First-principles data

Compound & Space group & Case & Theory & Remark & Result \\
\hline
HfZrO4 & Pc & F on O's site next to W on Hf's site, polar orthorhombic phase, Hf and Zr in alternate (001) planes, charge 0, spin 3/2, on the O site with 2 Hf and 1 Zr at a mean 2.11 Å, about C1 symmetry, nucleus: W with 5 O at 2.04 to 2.16 Å and 1 F at 2.20 Å, part of the defect and with the most spin & HSE06 & transition-metal guests' couplings missed their lab check; the orbital term is left out, and may be large; the isotropic part lacks core polarization; in a test radical the isotropic part was over 25% off the all-electron value & b(¹⁸³W) (hyperfine tensor with A∥ = a + 2b) 3.05 MHz \\
wurtzite AlN & - & Ti atom occupying an Al lattice site next to a Si atom occupying an Al lattice site, charge +1, spin 1/2, about C1 symmetry, nucleus: Ti with 4 N at 1.95 to 2.06 Å, part of the defect and with the most spin & PBEsol on HSE06 geometries & transition-metal guests' couplings missed their lab check; the orbital term is left out, and may be large & A_dip(⁴⁷Ti) (A∥ = A_iso + 2A_dip) 13.5 MHz \\
CHCHCO* → C₂H₂* + CO* on Ir(100) & - & - & RPBE//rev-vdW-DF2 & not checked against measurements & reaction energy at infinite separation of the adsorbed species -1.63 eV \\
bare Si₀.₅Ge₀.₅(100) with buckled dimers (p(2×2)) & - & etch step CH2F2(g) → CH2F (on 1 Ge) + F (on 1 Si) (CH2F2 breaking its C-F bond), 1.22 nm² surface cell & r2SCAN+rVV10 & not checked against measurements; one random arrangement of the alloy & initial-state adsorption energy Ead (negative for binding) -0.29 eV; energy change on forming the product from the separated reactants -2.53 eV \\
luzonite Ga3AlAs4 & P-43m & Ru on Ga's site, an ordered alloy & r²SCAN & - & QTAIM charge of the Ru atom with the defect in the +1 charge state 0.15 e; QTAIM charge of the Ru atom with the defect in the 0 charge state 0.14 e; QTAIM charge of the Ru atom with the defect in the -2 charge state 0.05 e \\
β-Si₃N₄(0001) with NH₂ and NH coverages of 6.0 and 6.0 nm⁻² & - & etch step (*N)2(*NH)Si(OH) + H2O(g) + NH3(g) → (*N)2Si(OH)2···*NH2 + NH3(g) (H2O adding across the Si-N back bond (to *NH), with NH3 as the proton's relay), 1.50 nm² surface cell & r2SCAN+rVV10 & - & ZPE correction to the coadsorption energy of both molecules before reaction 0.16 eV; ΔZPE of reaction (isolated reactants to isolated products) 0.15 eV \\
diamond (C) & - & substitutional S impurity next to a substitutional Ge impurity, charge -1, spin 1/2, about Cs symmetry, nucleus: C with 4 C at 1.50 to 1.58 Å, 1.5 Å from the atom with the most spin & HSE06 & - & smallest-magnitude principal component of the carbon-13 HFC tensor 49.1 MHz; principal ¹³C hyperfine coupling constant of intermediate magnitude 49.4 MHz; ¹³C hyperfine tensor eigenvalue with the largest absolute value 52.6 MHz; core spin-polarisation contribution to the ¹³C Fermi contact term 3.08 MHz \\
reaction Cu(hfac)(cod)* → Cu(CF3C(O)CC(CF3)O)(cod)* + H* on Al-terminated θ-CuAl2(001) precovered with 13.7 H per nm² & - & 1.83 nm² cell, cod: 1,5-cyclooctadiene, hfac: hexafluoroacetylacetonate & harmonic transition-state theory on RPBE//rev-vdW-DF2 & the surface itself rearranges; the layer rearranges into a higher form than its reference, and a lower one may exist; an adsorbed state may be short-lived; it may split as it lands; may include a further rebuilding of the surface; may be too fast, as any rise to the separated fragments isn't counted & 200 °C forward rate constant, log10(k/s⁻¹) -24.9; 300 °C forward rate constant, log10(k/s⁻¹) -18.4; 400 °C forward rate constant, log10(k/s⁻¹) -13.8 \\
reaction Ti(N(CH3)2)2Cl2* → Ti(N(CH3)2)2Cl* + Cl* on Al-terminated Al3Ti(110) precovered with 2.9 CH3CH(CH2)CH3 per nm² & - & surface cell area 1.4 nm² & harmonic transition-state theory on optB88-vdW//rev-vdW-DF2 & the same calculation in rev-vdW-DF2 missed its lab check on clean surfaces' barriers; the barrier may be too high, as the path starts above the reactants' lowest state; the layer rearranges into a higher form than its reference, and a lower one may exist; the search may have missed a lower arrangement of the layer; may be too fast, as any rise to the separated fragments isn't counted & log10 of the probability of reaction per impinging gas molecule at 300 °C, provided the layer does not block it -3.9 \\
rutile SnO₂ & - & vanadium atom occupying a Sn lattice site, M_tot = 1 μ_B at q = +2, M_tot = 0 μ_B at q = +1 & HISS + one-dimensional multiphonon theory with HSE06 coupling & such values missed their lab check badly, and real capture can be far faster & direct nonradiative multiphonon hole capture cross section at T = 300 K, initial charge state +1 1.6e-18 cm² \\
amorphous Ga-Zn oxide (Ga:Zn = 2:1) & - & O atom (bonded to 2 Ga and 1 Zn; to 3 Ga without the defect; 2.49 Å from the defect) at interstitial H (charge -1; as a hydroxyl; nearest metals Zn at 2.3 Å, Ga at 2.4 Å, Zn at 2.9 Å, Ga at 2.9 Å and Ga at 3.1 Å) & LAK on r2SCAN geometries & such values missed their lab check; a learned potential made the glass; metals trap two of the electrons; includes a lasting rearrangement of the glass; the sign means little, as η is near 1 & ¹⁷O C_Q -4.04 MHz \\
anatase TiO2 & I41/amd & vacancy of Ti, net spin 1 μB at charge -3 and 0 μB at charge -4 & HSE06 & one charge is never the lowest (negative U); the host also self-traps holes; from an extrapolated curve; such barriers missed their lab check, and real ones can be far lower & hole capture barrier Eb (classical, CCD, initial charge state q = -4) 0.01 eV; ΔEb for h⁺ capture (Marcus), initial charge state -4 0.02 eV \\
hydroxylated α-Al₂O₃(0001) with 15.3 bridging OH per nm² & - & reaction O-H* + O-Al(OMe)2* → (O)2Al(OMe)* + MeOH (later ligand exchange; following O-H* + Al(OMe)3 → O-Al(OMe)2* + MeOH; the grafted Al is bonded to one O and two OH of the surface), 1.37 nm² supercell & RPBE//r2SCAN+rVV10 & not checked against measurements & reaction energy ΔE with the products at infinite separation -0.12 eV; energy of reaction to the adsorbed products, without desorption -0.31 eV; desorption energy of the gas-phase product 0.19 eV \\
gaseous Rh(SiCl3)(cod) & - & cod: 1,5-cyclooctadiene & ωB97X-D3(BJ) & - & magnitude of the dipole moment 4.87 D \\
amorphous In-Ga-Zn oxide (In:Ga:Zn = 2:1:3) & - & Zn atom (bonded to 4 O; 3.78 Å from the defect) at an O vacancy holding one H (charge +1; as H on metal; the missing O was bonded to 1 In and 2 Zn; nearest metals Zn at 1.8 Å, In at 2.0 Å, Zn at 2.6 Å, Zn at 3.4 Å and Zn at 3.4 Å) & r²SCAN & not checked against measurements; a learned potential made the glass; without the cell's charged background, about 0.2 eV higher per unit of positive charge; with the core hole its sign may differ & initial-state Zn 1s core-level binding energy shift relative to the Zn average in the defect-free film -0.24 eV; defect-induced initial-state shift in the Zn 1s binding energy of the same atom 0.06 eV \\
Be-doped GaAlAs₂ (P-4m2, 3.12% of Al sites substituted, 3.4×10²⁰ cm⁻³) & - & atomically ordered alloy, neutral dopants on a regular lattice, r2SCAN cell of the dopant-free crystal, SOC off & r²SCAN & not checked against measurements & Fermi energy below the valence band edge for jellium doping of the pure host to the same hole density 0.121 eV \\
formation of AlI₂* and I* from AlI₃* on the Al/Ni-terminated NiAl(110) slab with PF₃ preadsorbed at a surface density of 3.2 nm⁻² & - & surface cell area 0.94 nm² & r2SCAN+rVV10//rev-vdW-DF2 & the same calculation in rev-vdW-DF2 missed its lab check on clean surfaces' barriers; the saddle has no imaginary mode on a rigid slab; the layer rearranges into a higher form than its reference, and a lower one may exist; any barrier to entering the layer is left out; an earlier saddle may be higher; the top lies below the separated reactants or products & Ea,app (from the gas-phase reactant) -1.68 eV \\
diffusion of the interstitial B along the coincidence interface of Al-terminated θ-CuAl2(001) with O-terminated α-quartz SiO2(0001) & - & 3:5 supercell match, relative rotation 15°, with the strain (3.5% and -0.4%) applied to SiO₂ & RPBE & the same calculation in r2SCAN missed its lab check; an idealized interface; some host atoms leave their sites in the lowest form & migration energy along [010] 1.28 eV; migration energy along [-100] 1.28 eV; lowest-direction migration energy relative to bulk 1.03 eV; migration barrier in the easiest direction minus the bulk's, plus the segregation energy 0.26 eV \\
Cl_O defect in a-Ga-Zn-O (Ga/Zn = 5/1) & - & averaged over sites & HSE06 (relaxed in HSE06) + transition-state theory with r2SCAN prefactors & a learned potential made the glass; not checked against measurements; a lower hop is often missed; one hop doesn't show how mobile it is & log10 of the lowest-barrier hop rate per second, charge +1, Cl moving to another site, at 100 °C -9.3; log10 of the lowest-barrier hop rate per second, charge +1, Cl moving to another site, at 250 °C -2.9; log10 of the lowest-barrier hop rate per second, charge +1, Cl moving to another site, at 400 °C 0.6 \\
Sc-doped Σ11 (332)[1-10] symmetric tilt grain boundary in bcc Mo & - & Mo substitutional site, 1.9 Å off the boundary plane, 1 solute/0.93 nm² & r²SCAN & this method missed its lab check & solute binding energy relative to a substitutional site in bulk Mo, negative if bound 0.52 eV \\
gaseous MgH(NH2) & - & name: amidohydridomagnesium & binary-encounter-Bethe (BEB) theory on G0W0 levels//ωB97X-D3(BJ) & this method missed its lab check & peak electron-impact total ionization cross section (TICS) 6.56 Å² \\
non-crystalline In₂O₃ & - & O atom (bonded to 3 In at 2.05 to 2.21 Å), melt-quench model no. 7, without defects & r2SCAN with semicore states & such values missed their lab check; a learned potential made the glass & ¹⁷O C_Q -5.16 MHz \\
bare Pt(111) & - & Si atom (in C3H9Si; bonded to 3 C, and to Pt of the surface) of the adsorbed product of the step SiHMe3 → SiMe3* + H*, coverage 0.94 per nm² & RPBE ΔSCF on r2SCAN+rVV10 geometries & not checked against measurements; the program warned about the relaxation's electronic state; the product may have lower forms & core-level Si 2p3/2 binding-energy shift (relative to Si bonded to H and 3 C in gaseous SiHMe3, after adding the adsorbate-free surface's work function) -1.32 eV \\
amorphous InGaO_x (In/Ga = 1/1) & - & Ga atom (neighbours O at 1.85, 1.91 and 1.93 Å; H at 1.57 Å; nearest metal Ga at 3.00 Å; 1.57 Å from the defect) at an O vacancy holding one H (charge +1; as H on metal; the missing O was bonded to 1 In and 2 Ga; nearest metals Ga at 1.9 Å, In at 2.3 Å, Ga at 2.8 Å, In at 3.5 Å and In at 3.6 Å) & LAK on r2SCAN geometries & such values missed their lab check; a learned potential made the glass & ⁷¹Ga C_Q -27.6 MHz; ηQ 0.25 \\